{"compound": "cubic SrTiO3", "space_group": "Pm-3m", "method": "revPBE", "remark": "the highest of several", "ωLO(q → 0) [cm^-1]": 711}